Within HSE, CrMo3C2N2 (P3m1, #156) is found to have a volume of 9.4 Å³/atom.
In3NAs2 (P3m1, #156) (3 GPa) was studied in HSE, where its calculated band gap equals 0.00 eV.
Y2Si2O7 (Fd-3m) (+1% uniaxial strain along [110]) was studied in HSE, where its calculated band gap equals 6.64 eV.
Within HSE, titanium molybdenum germanide (TiMoGe) (Pnma, #62) is found to have a calculated band gap of 0.00 eV.